Simulation summary

- TaNbO4 in Cmmm: AM05 D(E) averaged from about 0.2 eV below to about 0.2 eV above E$_F$ 0.466 states/eV per atom
- Au$_3$Zn$_3$SnGe in Pm, no. 6: DFT (LDA) D(E) averaged from about 0.2 eV below to about 0.2 eV above E$_F$ 0.312 states/eV per atom
- MoGeSi in I4mm, +1% biaxial strain in the (001) plane: LDA (VWN) (remark: doubtful) D(E) averaged from about 0.2 eV below to about 0.2 eV above E$_F$ 0.125 states/eV per atom
- Fe$_2$RhCo in Cmmm, no. 65, +1.5% biaxial strain in the (100) plane: r2SCAN+rVV10 D(E) averaged from about 0.2 eV below to about 0.2 eV above E$_F$ 0.630 states/eV per atom, spin polarization near the Fermi level -62.19 %, maximum local spin moment 3.166 μ_B
- hcp Ir in P6$_3$/mmc, no. 194: PBE+SOC D(E) averaged from about 0.2 eV below to about 0.2 eV above E$_F$ 1.208 states/eV per atom
- ScRuGe$_2$ in Fm$\bar{3}$m, no. 225: DFT-PBEsol D(E) averaged from about 0.2 eV below to about 0.2 eV above E$_F$ 0.553 states/eV per atom, Fermi velocity averaged over the Fermi surface 4.217 10⁵ m/s
- FeCo2Ni in Pmm2: DFT-PBE D(E) averaged from about 0.2 eV below to about 0.2 eV above E$_F$ 0.846 states/eV per atom, Fermi velocity averaged over the Fermi surface 3.108 10⁵ m/s, spin polarization near the Fermi level -62.55 %
- NbRhCoAg in Pmmm, no. 47: WC D(E) averaged from about 0.2 eV below to about 0.2 eV above E$_F$ 0.245 states/eV per atom, Fermi velocity averaged over the Fermi surface 3.768 10⁵ m/s
- Re2S2SeTe in P3m1: LAK D(E) averaged from about 0.2 eV below to about 0.2 eV above E$_F$ 0.462 states/eV per atom, spin polarization near the Fermi level 26.15 %, maximum local spin moment 1.107 μ_B
- Re2CuGa in P4/mmm, on the lattice of Re2AgGa: DFT-PBEsol D(E) averaged from about 0.2 eV below to about 0.2 eV above E$_F$ 0.653 states/eV per atom, Fermi velocity averaged over the Fermi surface 3.973 10⁵ m/s
- CaTi2PAs in P3m1, at 4 GPa: DFT (LDA) D(E) averaged from about 0.2 eV below to about 0.2 eV above E$_F$ 1.208 states/eV per atom
- PtNiSi2 in Pmn21: RPBE D(E) averaged from about 0.2 eV below to about 0.2 eV above E$_F$ 0.272 states/eV per atom